DFT results

monoclinic Cs4PI in C2/m, no. 12 by PET-OMat-S (machine-learned potential) -> highest zone-centre vibration of the computed cell 160.3 cm⁻¹
orthorhombic TiV2Ga3 in Cmmm, no. 65 by DFT-LDA (remark: without LO-TO splitting) -> highest zone-center phonon frequency 321 cm⁻¹
InAl4P3As2 in Imm2, -3.6% biaxial strain in the (001) plane, other dimensions held by HSE06 hybrid DFT -> calculated band gap 1.9 eV
rhombohedral CuInTe2 in R3m, no. 160 by HSE06 hybrid DFT (remark: without LO-TO splitting) -> highest zone-center phonon frequency 201 cm⁻¹
orthorhombic Li5NCl2 in Immm, no. 71 by HSE06 hybrid DFT -> calculated smallest direct gap 3.753 eV
monoclinic Ag4Br2I3Cl3 in Cm, no. 8 by DFT-LDA (remark: doubtful: it includes the strain energy of another functional's geometry) -> formation energy -0.5 eV per atom
monoclinic CaCd2Ga2N4 in Cm, no. 8 by DFT (PBEsol) (remark: doubtful: the gap is so narrow that the bands may be inverted) -> hole mass (harmonic mean over directions) 0.183 m_e
monoclinic HfZrSi4C6 in Cm, no. 8 by HSE06 hybrid DFT -> calculated band gap 1.2 eV
Ti4Fe in I4/m by HSE06 hybrid DFT -> bulk modulus 144 GPa
tetragonal Co3Cu in I4/mmm, no. 139 by r2SCAN+rVV10 -> density of states within about 0.2 eV of the Fermi level 0.845 states/eV per atom, mean Fermi velocity 3.188 10⁵ m/s, spin polarisation near the Fermi level -71.23 %, largest spin moment on one atom 1.994 μB
orthorhombic ZnHg3Te4 in Amm2, no. 38 by DFT (PBEsol) -> calculated band gap 0.0 eV
tetragonal NbCoPdSi2 in I-4m2, no. 119 by HSE06 hybrid DFT (remark: doubtful; without LO-TO splitting) -> highest zone-center phonon frequency 555 cm⁻¹
tetragonal CsBe4P3 in P4/mmm, no. 123 by GAM -> lowest optical phonon at the zone centre (negative if imaginary) 90.94 cm⁻¹
trigonal GeSi2 in P3m1, no. 156, -1.2% axial strain in the [0001] direction by PET-OMat-S (machine-learned potential) -> volume 21 Å³ per atom
tetragonal GeSi7 in P-4m2, no. 115 by LAK -> volume 21 Å³ per atom
trigonal Sn2PtS4Se2 in P3m1, no. 156 by TASK -> mean electron effective mass 0.47 electron masses
tetragonal NbAg2Au in I4/mmm, no. 139 by optB88-vdW -> calculated band gap 0.0 eV
tetragonal Mg3ScAg4 in P4/mmm, no. 123 by HSE06 hybrid DFT -> bulk modulus 68 GPa
cubic Ba2SrSc in F-43m, no. 216 by rMS-RPBEl -> volume 49 Å³ per atom
monoclinic AuVO3 in Cm, no. 8 by DFT (PBEsol) -> lowest optical phonon at the zone centre (negative if imaginary) 110.8 cm⁻¹, mean electronic relative permittivity 6.622, long-wavelength refractive index (mean over directions) 2.573
orthorhombic CdZn2Te3 in Cmc2_1, no. 36 by DFT (PBEsol) (remark: without LO-TO splitting) -> highest zone-center phonon frequency 189 cm⁻¹
orthorhombic WMoPt2Al4 in Pmmm, no. 47 by HSE06 hybrid DFT -> formation energy -0.4 eV per atom
trigonal Hf2VSSe5 in P3m1, no. 156 by rVV10 -> calculated band gap 0.0 eV
spinel MgV2O4 in Fd-3m, no. 227, +1% biaxial strain parallel to (001) by DFT (PBEsol) (remark: not the ground state; without LO-TO splitting) -> highest zone-center phonon frequency 668 cm⁻¹
rhombohedral CaSnO3 in R-3, no. 148, +1% biaxial strain parallel to (0001) by r2SCAN meta-GGA -> static dielectric constant 10 [observed: unstrained CaSnO3 (Pnma): static permittivity 14 (ceramic)]
trigonal BaPdBiO6 in P312, no. 149 by DFT (PBEsol) -> calculated band gap 0.0 eV
hexagonal Ga2S3 in P61 by DD-r2SCANH -> calculated smallest direct gap 3.507 eV [observed: Ga2S3 (Cc): band gap 3.2 eV]
γ-P3N5, P = 8 GPa by PBE0-1/3 -> calculated band gap 5.8 eV [observed: P3N5 (amorphous): optical gap 5.1 eV (film, approximate value)]
monoclinic ZrVSe4 in C2/m, no. 12 by HSE06 hybrid DFT -> density of states within about 0.2 eV of the Fermi level 0.276 states/eV per atom, spin polarisation near the Fermi level 52.18 %, largest spin moment on one atom 1.663 μB
rhombohedral BePb2Zn2Te5 in R3m, no. 160 by HSE06 hybrid DFT -> formation energy -0.4 eV per atom
orthorhombic Ga5As2Sb3 in Imm2, no. 44 by DFT (PBEsol) -> lowest optical phonon at the zone centre (negative if imaginary) 47.84 cm⁻¹
hexagonal Zr3Pt2RhZn3 in P-62m, no. 189 by DFT (PBEsol) -> formation energy -0.8 eV per atom